Relaxed structures from a DFT study of the reaction O-SbCl2* + Sb(SiMe3)3 → O-SbCl(Sb(SiMe3)2)* + SiMe3Cl (ligand swap with a co-reactant; following O-H* + SbCl3 → O-SbCl2* + HCl; the grafted Sb is bonded to one O of the surface) on α-cristobalite SiO2(101) with 4.9 single silanols per nm²

They can include metastable forms and reference structures, such as a clean host or a free molecule. Learned potentials proposed many of the starting structures, and made any amorphous part.

A slab (Cl2H15O64SbSi32), relaxed in r2SCAN+rVV10 with the first 40 atoms held:
114
Lattice="12.8567 0 0 -2.0524 12.6918 0 0 0 30" pbc="T T F"
H 7.08 2.814 6
H 3.353 5.987 6
H -0.375 9.16 6
H 8.755 12.333 6
H 1.73 0.184 6.474
H 10.859 3.357 6.474
H 7.132 6.53 6.474
H 3.405 9.703 6.474
O 5.86 1.102 7.332
O 2.133 4.275 7.332
O 11.262 7.448 7.332
O 7.535 10.621 7.332
Si 6.589 2.542 7.355
Si 2.862 5.715 7.355
Si -0.866 8.888 7.355
Si 8.264 12.061 7.355
Si 2.254 0.294 7.843
O 9.266 0.518 7.774
Si 11.383 3.467 7.843
O 5.539 3.691 7.774
Si 7.656 6.64 7.843
O 1.812 6.864 7.774
Si 3.929 9.813 7.843
O 10.942 10.037 7.774
O 0 2.816 7.898
O 9.129 5.989 7.898
O 5.402 9.162 7.898
O 1.675 12.335 7.898
Si 5.232 0.017 8.345
O 2.383 1.84 8.29
Si 1.505 3.19 8.345
O 11.512 5.013 8.29
Si 10.634 6.363 8.345
O 7.785 8.186 8.29
Si 6.907 9.536 8.345
O 4.058 11.358 8.29
O 7.806 2.577 8.414
O 4.078 5.75 8.414
O 0.351 8.923 8.414
O 9.48 12.096 8.414
Si 10.775 11.236 8.848
Si 9.105 1.718 8.852
O 10.408 2.673 8.865
Si 5.38 4.894 8.852
O 6.682 5.848 8.863
Si 1.651 8.067 8.856
O 2.954 9.021 8.862
O -0.777 12.191 8.866
O 5.26 0.661 9.826
O 1.509 3.794 9.843
O 10.661 7.006 9.823
O 6.937 10.189 9.817
O 8.913 1.135 10.347
O 10.534 10.642 10.328
O 5.203 4.331 10.356
O 1.472 7.509 10.362
O 9.272 5.298 11.241
O 5.511 8.492 11.211
O 1.743 11.691 11.211
Si 4.591 0.407 11.27
Si 0.873 3.583 11.308
Si 10.008 6.74 11.269
Si 6.278 9.916 11.257
O 0.064 2.18 11.355
O 3.594 1.627 11.628
O -0.119 4.811 11.642
O 8.958 7.916 11.615
O 5.24 11.101 11.609
Si 11.064 10.81 11.845
Si 9.403 1.314 11.88
Si 5.708 4.538 11.883
Si 1.961 7.731 11.894
O -0.317 10.18 11.976
O 10.869 0.673 12.102
O 7.18 3.924 12.108
O 3.432 7.113 12.126
O -1.665 12.371 12.244
O 9.539 2.873 12.273
O 5.809 6.099 12.279
O 2.076 9.295 12.279
Si 1.19 10.646 12.329
O 5.749 0.391 12.405
Si 12.411 1.052 12.397
O 2.055 3.601 12.413
Si 8.73 4.267 12.375
O 11.171 6.792 12.392
Si 4.98 7.48 12.369
O 7.444 9.942 12.377
Si 8.746 9.059 12.748
O 8.343 0.538 12.827
Si 3.396 2.766 12.765
O 4.673 3.745 12.835
Si -0.356 5.955 12.767
O 0.917 6.944 12.848
O 10.041 10.025 12.824
Si 5.026 12.226 12.752
O 8.944 4.943 13.841
O 5.197 8.203 13.814
O 1.259 11.37 13.756
O -0.17 1.671 13.884
O 3.224 2.08 14.233
H 9.843 4.901 14.195
O -0.721 5.28 14.204
H 6.092 8.156 14.178
O 8.371 8.374 14.175
O 4.738 11.517 14.192
H 4.888 10.565 14.266
H 8.806 7.549 14.411
H 2.32 1.901 14.521
H -0.099 1.04 14.609
H -0.142 4.597 14.55
Sb 2.023 12.158 15.349
Cl -0.186 12.622 16.208
Cl 2.301 10.081 16.434

A slab (C9Cl2H42O64Sb2Si35), relaxed in r2SCAN+rVV10 with the first 40 atoms held:
154
Lattice="12.8567 0 0 -2.0524 12.6918 0 0 0 30" pbc="T T F"
H 7.08 2.814 6
H 3.353 5.987 6
H -0.375 9.16 6
H 8.755 12.333 6
H 1.73 0.184 6.474
H 10.859 3.357 6.474
H 7.132 6.53 6.474
H 3.405 9.703 6.474
O 5.86 1.102 7.332
O 2.133 4.275 7.332
O 11.262 7.448 7.332
O 7.535 10.621 7.332
Si 6.589 2.542 7.355
Si 2.862 5.715 7.355
Si -0.866 8.888 7.355
Si 8.264 12.061 7.355
Si 2.254 0.294 7.843
O 9.266 0.518 7.774
Si 11.383 3.467 7.843
O 5.539 3.691 7.774
Si 7.656 6.64 7.843
O 1.812 6.864 7.774
Si 3.929 9.813 7.843
O 10.942 10.037 7.774
O 0 2.816 7.898
O 9.129 5.989 7.898
O 5.402 9.162 7.898
O 1.675 12.335 7.898
Si 5.232 0.017 8.345
O 2.383 1.84 8.29
Si 1.505 3.19 8.345
O 11.512 5.013 8.29
Si 10.634 6.363 8.345
O 7.785 8.186 8.29
Si 6.907 9.536 8.345
O 4.058 11.358 8.29
O 7.806 2.577 8.414
O 4.078 5.75 8.414
O 0.351 8.923 8.414
O 9.48 12.096 8.414
Si 5.381 4.896 8.849
Si 10.774 11.237 8.85
Si 9.105 1.718 8.854
O 10.408 2.673 8.865
O 6.682 5.85 8.864
Si 1.65 8.066 8.854
O 2.954 9.02 8.863
O -0.775 12.188 8.866
O 5.262 0.647 9.831
O 1.519 3.792 9.843
O 10.675 7.003 9.823
O 6.932 10.183 9.821
O 10.524 10.66 10.335
O 8.903 1.148 10.352
O 5.208 4.34 10.356
O 1.461 7.499 10.355
O 9.261 5.286 11.211
O 5.486 8.501 11.216
O 1.756 11.67 11.233
Si 4.597 0.39 11.275
O 0.083 2.132 11.312
Si 0.881 3.539 11.302
Si 10.01 6.723 11.259
Si 6.276 9.916 11.264
O 3.59 1.607 11.615
O -0.128 4.754 11.645
O 8.959 7.898 11.599
O 5.251 11.107 11.629
Si 9.401 1.321 11.884
Si 5.7 4.555 11.884
Si 1.94 7.706 11.89
Si 11.054 10.809 11.856
O -0.328 10.171 11.961
O 10.867 0.686 12.086
O 7.168 3.938 12.132
O 3.415 7.091 12.116
O 9.529 2.881 12.291
O 5.807 6.115 12.292
O 2.054 9.265 12.29
Si 1.177 10.622 12.335
O -1.672 12.361 12.29
O 5.754 0.395 12.409
Si 12.409 1.051 12.405
O 2.056 3.561 12.415
Si 8.724 4.276 12.365
O 11.161 6.745 12.396
Si 4.955 7.486 12.366
O 7.443 9.914 12.383
Si 8.75 9.03 12.743
O 8.345 0.55 12.838
Si 3.41 2.74 12.756
O 4.651 3.773 12.828
Si -0.366 5.9 12.763
O 0.893 6.909 12.833
O 10.036 10.005 12.824
Si 5.03 12.234 12.771
O 8.951 4.99 13.818
O 5.153 8.208 13.818
O 1.232 11.319 13.773
O -0.246 1.706 13.88
O 3.267 1.987 14.187
H 9.855 4.948 14.162
O -0.706 5.208 14.202
H 6.036 8.129 14.206
O 8.411 8.304 14.16
O 4.748 11.534 14.214
H 8.696 7.387 14.252
H 4.88 10.58 14.279
H -0.28 4.367 14.4
H 0.314 1.221 14.502
H 2.542 5.11 14.608
H 3.685 2.421 14.965
H 6.564 5.8 15.119
H 3.712 6.321 15.136
C 2.764 5.841 15.39
H 1.987 6.611 15.35
Sb 1.865 12.156 15.392
H 8.196 3.318 15.987
C 6.614 6.169 16.146
Cl -0.382 12.542 16.147
H 7.501 6.802 16.24
H 5.739 6.795 16.332
Cl 2.15 10.088 16.55
H 1.055 3.342 16.711
C 8.232 3.708 17.006
Sb 4.642 3.276 17.082
H 9.142 4.307 17.104
Si 2.793 5.078 17.097
H 0.336 4.868 17.255
C 1.175 4.181 17.403
Si 6.727 4.759 17.372
H 8.312 2.862 17.691
H 3.954 7.004 18.158
H 2.205 7.148 18.281
H 1.109 3.782 18.417
C 3.038 6.442 18.356
H 3.519 0.051 18.775
H 6.446 0.799 19.149
H 2.227 1.212 19.053
C 6.858 5.476 19.099
H 7.741 6.121 19.158
C 3.202 0.879 19.413
Si 4.46 2.264 19.443
H 3.081 6.071 19.38
H 5.985 6.081 19.351
C 6.139 1.551 19.879
H 6.918 2.314 19.92
H 6.963 4.702 19.86
H 3.072 0.482 20.425
H 2.931 3.892 20.535
C 3.94 3.524 20.731
H 4.611 4.383 20.766
H 6.094 1.066 20.859
H 3.936 3.055 21.72

A slab (C9Cl2H42O64Sb2Si35), relaxed in r2SCAN+rVV10 with the first 40 atoms held:
154
Lattice="12.8567 0 0 -2.0524 12.6918 0 0 0 30" pbc="T T F"
H 7.08 2.814 6
H 3.353 5.987 6
H -0.375 9.16 6
H 8.755 12.333 6
H 1.73 0.184 6.474
H 10.859 3.357 6.474
H 7.132 6.53 6.474
H 3.405 9.703 6.474
O 5.86 1.102 7.332
O 2.133 4.275 7.332
O 11.262 7.448 7.332
O 7.535 10.621 7.332
Si 6.589 2.542 7.355
Si 2.862 5.715 7.355
Si -0.866 8.888 7.355
Si 8.264 12.061 7.355
Si 2.254 0.294 7.843
O 9.266 0.518 7.774
Si 11.383 3.467 7.843
O 5.539 3.691 7.774
Si 7.656 6.64 7.843
O 1.812 6.864 7.774
Si 3.929 9.813 7.843
O 10.942 10.037 7.774
O 0 2.816 7.898
O 9.129 5.989 7.898
O 5.402 9.162 7.898
O 1.675 12.335 7.898
Si 5.232 0.017 8.345
O 2.383 1.84 8.29
Si 1.505 3.19 8.345
O 11.512 5.013 8.29
Si 10.634 6.363 8.345
O 7.785 8.186 8.29
Si 6.907 9.536 8.345
O 4.058 11.358 8.29
O 7.806 2.577 8.414
O 4.078 5.75 8.414
O 0.351 8.923 8.414
O 9.48 12.096 8.414
Si 10.776 11.236 8.849
Si 9.106 1.718 8.853
O 10.408 2.674 8.865
Si 5.38 4.894 8.854
O 6.682 5.848 8.863
Si 1.651 8.067 8.855
O 2.954 9.021 8.862
O -0.777 12.192 8.866
O 5.27 0.647 9.829
O 1.49 3.812 9.833
O 10.671 7.008 9.821
O 6.928 10.183 9.822
O 10.542 10.642 10.33
O 8.923 1.144 10.353
O 5.203 4.34 10.363
O 1.466 7.508 10.359
O 9.252 5.313 11.222
O 5.494 8.507 11.237
Si 4.593 0.419 11.272
Si 0.858 3.605 11.299
Si 10.001 6.749 11.259
Si 6.274 9.926 11.269
O 1.73 11.713 11.258
O 0.066 2.194 11.361
O 3.605 1.66 11.577
O -0.138 4.823 11.649
O 8.954 7.932 11.589
O 5.248 11.123 11.621
Si 9.407 1.334 11.888
Si 5.698 4.546 11.893
Si 1.951 7.74 11.89
Si 11.065 10.814 11.851
O -0.318 10.187 12
O 10.871 0.699 12.127
O 7.173 3.939 12.127
O 3.417 7.109 12.122
O -1.668 12.379 12.239
O 9.538 2.898 12.275
O 5.795 6.106 12.3
O 2.078 9.302 12.271
O 5.749 0.415 12.41
Si 12.42 1.064 12.405
O 2.061 3.643 12.378
Si 8.725 4.288 12.367
O 11.146 6.79 12.4
Si 4.959 7.486 12.384
O 7.443 9.945 12.385
Si 1.188 10.652 12.369
Si 3.382 2.778 12.726
Si 8.747 9.056 12.742
O 8.342 0.569 12.834
O 4.666 3.744 12.845
Si -0.37 5.97 12.774
O 0.897 6.966 12.843
O 10.033 10.034 12.824
Si 5.029 12.251 12.762
O 8.95 4.987 13.824
O 5.158 8.199 13.837
O 1.266 11.316 13.821
O -0.131 1.678 13.889
O 3.133 2.044 14.157
H 9.842 4.921 14.192
O -0.717 5.308 14.221
H 6.028 8.096 14.246
O 8.408 8.33 14.157
O 4.749 11.555 14.207
H 8.726 7.428 14.278
H 4.879 10.602 14.292
H 2.21 1.904 14.407
H -0.058 1.045 14.614
H -0.09 4.694 14.614
H 2.59 4.851 14.62
H 3.85 5.992 15.07
H 6.62 5.671 15.158
Sb 2.029 12.307 15.326
C 2.894 5.569 15.384
H 2.164 6.386 15.388
H 8.386 3.284 16.06
Cl 1.855 0.023 16.195
C 6.668 6.057 16.179
H 7.537 6.718 16.255
H 5.777 6.659 16.366
Cl 2.393 10.35 16.639
H 1.199 3.093 16.709
Sb 4.87 3.03 17.12
C 8.414 3.708 17.066
H 9.286 4.367 17.133
Si 2.982 4.794 17.089
H 0.521 4.619 17.319
C 1.354 3.914 17.414
Si 6.843 4.664 17.429
H 8.557 2.888 17.773
H 4.098 6.77 18.115
C 3.201 6.185 18.328
H 2.347 6.867 18.256
H 1.31 3.486 18.418
H 1.706 12.643 18.933
C 6.975 5.429 19.138
H 2.458 1.102 19.213
H 7.834 6.106 19.166
H 6.687 0.734 19.325
H 3.267 5.829 19.356
H 6.085 6.006 19.394
C 3.44 0.782 19.566
Si 4.682 2.185 19.552
H 7.121 4.676 19.913
C 6.363 1.502 20.03
H 7.133 2.274 20.061
H 3.324 0.4 20.585
H 3.118 3.804 20.615
C 4.137 3.463 20.812
H 4.788 4.338 20.83
H 6.312 1.042 21.022
H 4.146 3.014 21.81

A slab (C9Cl2H42O64Sb2Si35), relaxed in r2SCAN+rVV10 with the first 40 atoms held:
154
Lattice="12.8567 0 0 -2.0524 12.6918 0 0 0 30" pbc="T T F"
H 7.08 2.814 6
H 3.353 5.987 6
H -0.375 9.16 6
H 8.755 12.333 6
H 1.73 0.184 6.474
H 10.859 3.357 6.474
H 7.132 6.53 6.474
H 3.405 9.703 6.474
O 5.86 1.102 7.332
O 2.133 4.275 7.332
O 11.262 7.448 7.332
O 7.535 10.621 7.332
Si 6.589 2.542 7.355
Si 2.862 5.715 7.355
Si -0.866 8.888 7.355
Si 8.264 12.061 7.355
Si 2.254 0.294 7.843
O 9.266 0.518 7.774
Si 11.383 3.467 7.843
O 5.539 3.691 7.774
Si 7.656 6.64 7.843
O 1.812 6.864 7.774
Si 3.929 9.813 7.843
O 10.942 10.037 7.774
O 0 2.816 7.898
O 9.129 5.989 7.898
O 5.402 9.162 7.898
O 1.675 12.335 7.898
Si 5.232 0.017 8.345
O 2.383 1.84 8.29
Si 1.505 3.19 8.345
O 11.512 5.013 8.29
Si 10.634 6.363 8.345
O 7.785 8.186 8.29
Si 6.907 9.536 8.345
O 4.058 11.358 8.29
O 7.806 2.577 8.414
O 4.078 5.75 8.414
O 0.351 8.923 8.414
O 9.48 12.096 8.414
Si 5.382 4.895 8.85
Si 10.776 11.236 8.849
Si 9.106 1.718 8.851
O 10.408 2.675 8.865
O 6.681 5.851 8.863
Si 1.65 8.065 8.854
O 2.952 9.021 8.862
O -0.777 12.192 8.866
O 5.234 0.633 9.84
O 1.502 3.823 9.828
O 10.668 7.015 9.819
O 6.93 10.193 9.817
O 8.917 1.14 10.347
O 1.475 7.475 10.348
O 10.544 10.643 10.33
O 5.228 4.328 10.356
O 9.27 5.32 11.236
O 5.483 8.528 11.221
Si 4.607 0.428 11.313
O 0.102 2.186 11.339
Si 0.868 3.609 11.292
Si 10.011 6.76 11.263
Si 6.272 9.941 11.263
O 1.742 11.73 11.372
O 3.623 1.669 11.65
O -0.15 4.812 11.64
O 8.964 7.939 11.603
O 5.25 11.137 11.624
Si 11.084 10.811 11.847
Si 9.436 1.327 11.87
Si 5.736 4.566 11.876
Si 1.972 7.708 11.875
O -0.308 10.163 11.983
O 10.905 0.692 12.069
O 7.199 3.943 12.142
O 3.441 7.078 12.113
O 5.847 6.132 12.246
O 2.096 9.271 12.23
O -1.632 12.376 12.233
O 9.566 2.891 12.255
O 5.802 0.458 12.411
Si 12.447 1.059 12.385
O 2.07 3.676 12.374
Si 8.756 4.281 12.374
O 11.169 6.806 12.391
Si 4.978 7.489 12.362
O 7.441 9.949 12.38
Si 1.193 10.604 12.417
Si 3.398 2.837 12.746
Si 8.751 9.075 12.742
O 8.396 0.556 12.835
O 4.685 3.801 12.837
Si -0.361 5.963 12.766
O 0.929 6.929 12.842
O 10.041 10.046 12.824
Si 5.061 12.266 12.771
O 9.006 4.953 13.841
O 5.177 8.183 13.824
O -0.149 1.672 13.872
O 1.253 11.116 13.924
H 9.924 4.939 14.15
O 3.181 2.209 14.233
O -0.734 5.308 14.21
H 6.073 8.145 14.186
O 8.388 8.37 14.165
O 4.794 11.575 14.219
H 4.871 10.616 14.285
H 8.831 7.541 14.373
H 2.265 2.084 14.511
H 6.524 2.201 14.545
H 0.097 1.032 14.556
H -0.088 4.749 14.655
H 8.121 2.769 15.037
H 4.926 4.887 15.136
H 6.605 5.428 15.119
Sb 1.931 12.365 15.324
C 7.181 2.35 15.407
H 2.24 4.567 15.671
H 7.395 1.37 15.841
C 5.798 5.067 15.765
Cl -0.399 12.689 15.999
H 1.08 3.308 16.161
C 1.598 4.216 16.482
H 5.555 5.86 16.475
Si 6.387 3.516 16.635
H 0.852 4.99 16.692
Cl 2.336 10.634 16.91
H 8.464 4.523 17.482
Sb 4.4 2.152 17.561
H 3.793 6.058 17.902
C 7.62 4.011 17.957
Si 2.576 3.893 18.059
H 8.016 3.154 18.503
H 7.175 4.7 18.678
C 3.26 5.519 18.687
H 1.071 2.164 19.026
H 2.44 6.16 19.026
H 4.476 12.247 18.954
H 7.535 0.976 19.247
C 1.42 3.152 19.332
H 0.545 3.795 19.463
H 3.944 5.375 19.525
C 6.712 0.38 19.645
H 1.573 12.13 19.84
Si 5.152 1.385 19.893
H 1.907 3.053 20.304
C 3.805 0.258 20.539
H 4.987 12.646 20.598
H 2.861 0.785 20.687
H 6.235 3.463 20.741
C 5.453 2.791 21.096
H 4.548 3.381 21.256
H 2.051 12.518 21.499
H 5.766 2.393 22.067

A slab (C9Cl2H42O64Sb2Si35), relaxed in r2SCAN+rVV10 with the first 40 atoms held:
154
Lattice="12.8567 0 0 -2.0524 12.6918 0 0 0 30" pbc="T T F"
H 7.08 2.814 6
H 3.353 5.987 6
H -0.375 9.16 6
H 8.755 12.333 6
H 1.73 0.184 6.474
H 10.859 3.357 6.474
H 7.132 6.53 6.474
H 3.405 9.703 6.474
O 5.86 1.102 7.332
O 2.133 4.275 7.332
O 11.262 7.448 7.332
O 7.535 10.621 7.332
Si 6.589 2.542 7.355
Si 2.862 5.715 7.355
Si -0.866 8.888 7.355
Si 8.264 12.061 7.355
Si 2.254 0.294 7.843
O 9.266 0.518 7.774
Si 11.383 3.467 7.843
O 5.539 3.691 7.774
Si 7.656 6.64 7.843
O 1.812 6.864 7.774
Si 3.929 9.813 7.843
O 10.942 10.037 7.774
O 0 2.816 7.898
O 9.129 5.989 7.898
O 5.402 9.162 7.898
O 1.675 12.335 7.898
Si 5.232 0.017 8.345
O 2.383 1.84 8.29
Si 1.505 3.19 8.345
O 11.512 5.013 8.29
Si 10.634 6.363 8.345
O 7.785 8.186 8.29
Si 6.907 9.536 8.345
O 4.058 11.358 8.29
O 7.806 2.577 8.414
O 4.078 5.75 8.414
O 0.351 8.923 8.414
O 9.48 12.096 8.414
Si 9.104 1.718 8.851
O 10.407 2.673 8.865
Si 5.381 4.894 8.851
O 6.68 5.851 8.863
Si 1.651 8.067 8.855
O 2.953 9.021 8.863
Si 10.776 11.238 8.851
O -0.775 12.19 8.865
O 5.264 0.643 9.831
O 1.516 3.806 9.835
O 10.659 7.003 9.825
O 6.921 10.194 9.818
O 8.9 1.136 10.344
O 10.542 10.669 10.343
O 5.222 4.323 10.356
O 1.466 7.502 10.357
O 9.214 5.327 11.236
O 5.453 8.536 11.211
Si 4.589 0.424 11.276
O 0.07 2.166 11.314
Si 0.863 3.576 11.289
Si 9.986 6.751 11.264
Si 6.251 9.946 11.259
O 1.735 11.711 11.275
O 3.594 1.662 11.574
O -0.152 4.792 11.608
O 8.956 7.947 11.599
O 5.233 11.144 11.625
Si 9.397 1.335 11.873
Si 5.691 4.564 11.888
Si 1.932 7.723 11.895
Si 11.054 10.841 11.869
O -0.333 10.204 12.018
O 10.863 0.704 12.086
O 3.404 7.109 12.144
O 9.526 2.901 12.244
O 7.153 3.952 12.187
O 5.795 6.135 12.243
O 2.048 9.285 12.28
O -1.672 12.397 12.287
O 5.745 0.442 12.413
Si 12.402 1.081 12.404
O 2.04 3.622 12.399
Si 8.716 4.288 12.383
O 11.139 6.769 12.401
Si 4.949 7.505 12.36
O 7.418 9.947 12.379
Si 1.181 10.646 12.373
Si 3.378 2.772 12.73
Si -0.384 5.921 12.746
Si 8.73 9.077 12.741
O 8.341 0.579 12.836
O 4.625 3.8 12.835
O 0.873 6.929 12.828
O 10.016 10.052 12.83
Si 5.019 12.272 12.769
O 9.003 4.952 13.846
O 5.184 8.209 13.813
O 1.283 11.298 13.831
O -0.263 1.741 13.88
O 3.186 1.942 14.11
H 9.93 4.942 14.127
O -0.719 5.196 14.171
H 6.082 8.141 14.169
O 8.365 8.365 14.161
O 4.727 11.583 14.215
H -0.308 4.34 14.339
H 4.876 10.635 14.31
H 8.791 7.526 14.361
H 0.303 1.267 14.503
H 6.263 2.489 14.813
H 5.614 5.544 14.863
H 3.135 2.452 14.958
H 2.09 5.971 14.996
H 3.534 6.928 15.34
H 7.269 5.724 15.449
Sb 1.917 12.268 15.377
H 7.844 2.783 15.544
C 2.544 6.659 15.711
H 1.94 7.572 15.723
C 6.789 2.596 15.767
C 6.229 5.595 15.763
Cl -0.326 12.53 16.196
H 6.723 1.644 16.299
H 5.92 6.475 16.331
Cl 2.362 10.294 16.648
Si 6.078 4.019 16.76
Sb 3.565 3.54 17.07
Si 2.621 5.911 17.419
H 0.273 5.082 17.491
C 0.894 5.723 18.12
H 8.065 4.408 18.169
H 0.414 6.705 18.172
H 4.666 7.107 18.205
C 7.009 4.21 18.375
H 4.188 0.191 18.649
C 3.643 6.982 18.565
H 3.19 7.977 18.621
H 1.346 1.207 18.888
H 6.954 3.312 18.993
H 6.619 5.047 18.959
H 5.578 1.179 19.118
H 0.905 5.302 19.128
C 4.543 0.934 19.368
Si 3.435 2.445 19.388
H 0.977 2.765 19.633
H 3.69 6.573 19.576
C 1.661 1.914 19.657
H 4.544 0.454 20.351
H 1.557 1.427 20.631
H 4.967 3.986 20.622
C 3.952 3.61 20.761
H 3.28 4.468 20.82
H 3.913 3.09 21.723

A slab (Cl2H15O64SbSi32), relaxed in r2SCAN+rVV10 with the first 40 atoms held:
114
Lattice="12.8567 0 0 -2.0524 12.6918 0 0 0 30" pbc="T T F"
H 7.08 2.814 6
H 3.353 5.987 6
H -0.375 9.16 6
H 8.755 12.333 6
H 1.73 0.184 6.474
H 10.859 3.357 6.474
H 7.132 6.53 6.474
H 3.405 9.703 6.474
O 5.86 1.102 7.332
O 2.133 4.275 7.332
O 11.262 7.448 7.332
O 7.535 10.621 7.332
Si 6.589 2.542 7.355
Si 2.862 5.715 7.355
Si -0.866 8.888 7.355
Si 8.264 12.061 7.355
Si 2.254 0.294 7.843
O 9.266 0.518 7.774
Si 11.383 3.467 7.843
O 5.539 3.691 7.774
Si 7.656 6.64 7.843
O 1.812 6.864 7.774
Si 3.929 9.813 7.843
O 10.942 10.037 7.774
O 0 2.816 7.898
O 9.129 5.989 7.898
O 5.402 9.162 7.898
O 1.675 12.335 7.898
Si 5.232 0.017 8.345
O 2.383 1.84 8.29
Si 1.505 3.19 8.345
O 11.512 5.013 8.29
Si 10.634 6.363 8.345
O 7.785 8.186 8.29
Si 6.907 9.536 8.345
O 4.058 11.358 8.29
O 7.806 2.577 8.414
O 4.078 5.75 8.414
O 0.351 8.923 8.414
O 9.48 12.096 8.414
Si 10.777 11.237 8.847
Si 9.105 1.719 8.852
O 10.409 2.672 8.865
Si 5.379 4.895 8.855
O 6.682 5.847 8.864
Si 1.646 8.066 8.851
O 2.955 9.014 8.865
O -0.776 12.193 8.865
O 5.273 0.66 9.826
O 1.531 3.799 9.84
O 10.66 7.008 9.821
O 6.949 10.15 9.836
O 8.913 1.142 10.349
O 1.414 7.5 10.346
O 10.549 10.649 10.328
O 5.191 4.35 10.365
O 9.296 5.286 11.24
O 1.815 11.629 11.192
Si 4.622 0.366 11.271
O 0.094 2.155 11.319
Si 0.9 3.559 11.3
Si 10.025 6.733 11.275
O 5.549 8.461 11.281
Si 6.333 9.879 11.298
O 3.596 1.556 11.646
O -0.103 4.77 11.646
O 8.975 7.9 11.642
O 5.296 11.072 11.638
Si 11.097 10.815 11.84
Si 9.419 1.318 11.877
Si 5.7 4.518 11.896
Si 1.939 7.68 11.865
O 3.407 7.019 11.998
O -0.283 10.182 11.953
O 10.886 0.672 12.078
O 7.184 3.921 12.079
O -1.634 12.376 12.246
O 9.546 2.874 12.287
O 2.089 9.233 12.285
Si 1.233 10.605 12.314
O 5.784 0.362 12.402
Si 12.428 1.048 12.374
O 2.077 3.554 12.411
Si 8.729 4.266 12.371
O 5.764 6.064 12.367
O 11.203 6.771 12.38
Si 4.919 7.441 12.364
O 7.493 9.895 12.418
O 8.375 0.535 12.833
Si 3.407 2.705 12.773
O 4.69 3.676 12.835
Si -0.35 5.91 12.773
Si 8.82 9.036 12.797
O 10.083 10.044 12.824
Si 5.069 12.211 12.759
O 0.932 6.892 12.855
O 1.316 11.344 13.733
O 8.886 4.955 13.836
O 5.022 8.236 13.787
O -0.173 1.704 13.853
O 3.237 2.03 14.247
H 9.783 5.025 14.188
O -0.717 5.217 14.198
O 4.778 11.518 14.207
H 8.384 7.465 14.322
O 8.698 8.372 14.262
H 5.019 10.588 14.308
H -0.271 4.396 14.426
H 2.337 1.817 14.524
H 12.62 1.107 14.605
H 4.558 7.885 14.552
Sb 2.12 12.086 15.328
Cl 2.487 9.954 16.313
Cl -0.056 12.479 16.271

A slab (C6ClH33O64Sb2Si34), relaxed in r2SCAN+rVV10 with the first 40 atoms held:
140
Lattice="12.8567 0 0 -2.0524 12.6918 0 0 0 30" pbc="T T F"
H 7.08 2.814 6
H 3.353 5.987 6
H -0.375 9.16 6
H 8.755 12.333 6
H 1.73 0.184 6.474
H 10.859 3.357 6.474
H 7.132 6.53 6.474
H 3.405 9.703 6.474
O 5.86 1.102 7.332
O 2.133 4.275 7.332
O 11.262 7.448 7.332
O 7.535 10.621 7.332
Si 6.589 2.542 7.355
Si 2.862 5.715 7.355
Si -0.866 8.888 7.355
Si 8.264 12.061 7.355
Si 2.254 0.294 7.843
O 9.266 0.518 7.774
Si 11.383 3.467 7.843
O 5.539 3.691 7.774
Si 7.656 6.64 7.843
O 1.812 6.864 7.774
Si 3.929 9.813 7.843
O 10.942 10.037 7.774
O 0 2.816 7.898
O 9.129 5.989 7.898
O 5.402 9.162 7.898
O 1.675 12.335 7.898
Si 5.232 0.017 8.345
O 2.383 1.84 8.29
Si 1.505 3.19 8.345
O 11.512 5.013 8.29
Si 10.634 6.363 8.345
O 7.785 8.186 8.29
Si 6.907 9.536 8.345
O 4.058 11.358 8.29
O 7.806 2.577 8.414
O 4.078 5.75 8.414
O 0.351 8.923 8.414
O 9.48 12.096 8.414
Si 10.776 11.238 8.846
Si 9.104 1.719 8.85
O 10.409 2.672 8.865
Si 5.379 4.895 8.854
O 6.683 5.847 8.864
Si 1.647 8.066 8.852
O 2.956 9.014 8.866
O -0.776 12.192 8.866
O 5.258 0.654 9.833
O 1.538 3.798 9.838
O 10.657 7.005 9.824
O 6.967 10.156 9.831
O 8.904 1.138 10.344
O 10.542 10.656 10.331
O 5.192 4.349 10.363
O 1.419 7.504 10.35
O 9.303 5.272 11.244
O 5.558 8.442 11.233
O 1.808 11.62 11.197
Si 4.62 0.357 11.287
O 0.105 2.138 11.304
Si 0.91 3.543 11.296
Si 10.026 6.72 11.278
Si 6.331 9.864 11.278
O -0.107 4.749 11.634
O 5.293 11.056 11.611
O 3.603 1.545 11.691
O 8.974 7.884 11.653
Si 11.09 10.812 11.843
Si 9.416 1.304 11.87
Si 5.7 4.523 11.892
Si 1.941 7.676 11.872
O 3.413 7.03 12.013
O -0.294 10.172 11.951
O 10.887 0.661 12.052
O 7.181 3.915 12.075
O 9.541 2.858 12.29
O 5.782 6.074 12.349
O 2.071 9.226 12.311
Si 1.218 10.606 12.325
O -1.64 12.368 12.269
O 5.794 0.331 12.407
Si 12.423 1.044 12.363
O 2.077 3.545 12.41
Si 8.726 4.252 12.371
O 11.209 6.758 12.38
Si 4.934 7.449 12.352
O 7.479 9.876 12.413
Si 5.079 12.183 12.748
O 8.384 0.509 12.828
Si 3.413 2.713 12.806
O 4.686 3.7 12.835
Si -0.347 5.885 12.759
Si 8.811 9.03 12.795
O 10.073 10.037 12.825
O 0.934 6.87 12.853
O 1.281 11.357 13.735
O -0.21 1.723 13.837
O 8.882 4.934 13.84
O 5.073 8.252 13.763
H 9.784 5.035 14.171
O -0.705 5.182 14.186
H 5.09 10.508 14.214
O 4.837 11.442 14.187
O 3.272 2.114 14.303
H 8.232 7.537 14.339
O 8.694 8.377 14.27
H -0.314 4.319 14.36
H 4.384 8.154 14.441
H -0.417 8.442 14.454
H 12.597 1.134 14.596
H 2.437 1.712 14.564
H -0.974 9.908 15.258
C -0.846 8.831 15.378
Sb 2.193 11.876 15.39
H 11.016 8.39 15.494
Sb 2.628 9.2 16.228
H 0.793 6.104 16.252
Cl 0.025 12.429 16.364
Si 0.231 8.447 16.848
C 0.388 6.604 17.133
H -0.597 6.173 17.335
H 5.391 11.352 17.346
H 5.975 9.721 17.667
H 1.037 6.383 17.984
C 5.382 10.54 18.078
H -0.495 10.344 18.283
C -0.422 9.263 18.4
Si 3.634 9.99 18.468
H -1.425 8.876 18.607
H 2.721 12.314 18.59
H 5.882 10.9 18.982
H 4.199 7.694 19.243
C 2.686 11.421 19.22
H 0.202 9.046 19.269
H 1.636 11.178 19.385
C 3.653 8.544 19.658
H 2.643 8.207 19.898
H 3.129 11.687 20.185
H 4.14 8.833 20.594
